Computed values

- monoclinic In₂Al₂As₂SbP (Pm): r²SCAN+D3(BJ) (remark: doubtful: it includes the strain energy of another functional's geometry) mixing energy relative to InAlAsSb and InAlAsP in the Pmn21 structure 19.07 meV/atom